Ni3Ga2Sn2 (Cm) | DFT-PBE | N(E) within ~0.2 eV of E_F 0.478 states/eV per atom
AgSe (F-43m) | DFT (r2SCAN) | N(E) within ~0.2 eV of E_F 0.924 states/eV per atom | average Fermi velocity 4.900 10⁵ m/s
Nb2TaZrN4 (P3m1) | rev-vdW-DF2 | N(E) within ~0.2 eV of E_F 0.266 states/eV per atom
WVN2 (Imm2), biaxially strained by +1% in the (010) plane | DFT-PBEsol | N(E) within ~0.2 eV of E_F 0.516 states/eV per atom | average Fermi velocity 3.851 10⁵ m/s | E_strain 4.451 meV/atom | half-trace of the in-plane stress tensor (compression negative) 7.662 GPa
A15 triniobium aluminide, biaxially strained by -3% in the (001) plane | SCAN | N(E) within ~0.2 eV of E_F 1.084 states/eV per atom
InIr (Pm-3m) | AM05 | N(E) within ~0.2 eV of E_F 0.583 states/eV per atom | average Fermi velocity 3.158 10⁵ m/s
FeCo2 (P-6m2), +1.2% biaxial strain in the (0001) plane | DFT-PBEsol | N(E) within ~0.2 eV of E_F 1.530 states/eV per atom | max. atomic spin moment m_s 1.926 Bohr magnetons | E_strain 4.169 meV/atom
NbTi2N3 (I4/mmm), biaxially strained by +2.4% in the (001) plane | DFT (r2SCAN) | N(E) within ~0.2 eV of E_F 0.441 states/eV per atom
Ta2S5 (Cmmm) | rSCAN | N(E) within ~0.2 eV of E_F 0.490 states/eV per atom
Si4GeC3 (P-43m), +2% strain applied along the [111] axis | PW91 (remark: doubtful) | N(E) within ~0.2 eV of E_F 0.101 states/eV per atom
α-diplatinum silicide, biaxially strained by +2.4% in the (110) plane | vdW-DF | N(E) within ~0.2 eV of E_F 0.273 states/eV per atom | average Fermi velocity 10.10 10⁵ m/s | E_strain 20.96 meV/atom | half-trace of the in-plane stress tensor (compression negative) 7.853 GPa
Zn3Cd3C2Te2 (Cmm2) | DFT-PBE | N(E) within ~0.2 eV of E_F 0.237 states/eV per atom
WNbS2Te2 (P-6m2) | rev-vdW-DF2 | N(E) within ~0.2 eV of E_F 0.741 states/eV per atom
Ti2Nb2CN3 (Cmmm), -1.5% strain applied along the [001] axis | TPSS | N(E) within ~0.2 eV of E_F 0.406 states/eV per atom | E_strain 2.867 meV/atom | uniaxial normal stress (compression negative) -5.258 GPa
ScMg4Ca (F-43m), in the CaMg4Y lattice | DFT-PBEsol | N(E) within ~0.2 eV of E_F 0.867 states/eV per atom
WSiAs (P4/nmm), on the lattice of TaSiAs | DFT (r2SCAN) | N(E) within ~0.2 eV of E_F 0.482 states/eV per atom
FeIrNi2 (Pmm2) | DFT (r2SCAN) | N(E) within ~0.2 eV of E_F 0.678 states/eV per atom | spin polarization near the Fermi level -2.94 % | max. atomic spin moment m_s 3.236 Bohr magnetons
Ni2GeSi (Pmn2_1), biaxially strained by +1% in the (001) plane | DFT-PBEsol | N(E) within ~0.2 eV of E_F 0.275 states/eV per atom | half-trace of the in-plane stress tensor (compression negative) 2.483 GPa
In3Sb (Pmm2), under biaxial strain of -3.6% in the (100) plane, other dimensions fixed | DFT-PBE (remark: doubtful) | N(E) within ~0.2 eV of E_F 0.481 states/eV per atom | average Fermi velocity 7.755 10⁵ m/s | E_strain 20.84 meV/atom
RhNi2Cu2Al5 (Cm) | DFT (r2SCAN) | N(E) within ~0.2 eV of E_F 0.349 states/eV per atom
SnSi2CGe2 (Imm2), biaxially strained by +1% in the (001) plane | DFT-PBEsol (remark: doubtful: the k-mesh, or the interpolation on it, may be too coarse) | N(E) within ~0.2 eV of E_F 0.229 states/eV per atom
MoTiSe4, two-dimensional (2D) nanosheet | DFT-PBE | N(E) within ~0.2 eV of E_F 0.554 states/eV per atom
rock-salt aluminum phosphide (Fm-3m) | SCAN | N(E) within ~0.2 eV of E_F 0.285 states/eV per atom | average Fermi velocity 6.401 10⁵ m/s | E − E_WZ 360.1 meV/atom
OsPtLi2O6 (R-3), biaxially strained by -2% in the (0001) plane | DFT-PBE | N(E) within ~0.2 eV of E_F 0.415 states/eV per atom | E_strain 6.219 meV/atom | half-trace of the in-plane stress tensor (compression negative) -4.574 GPa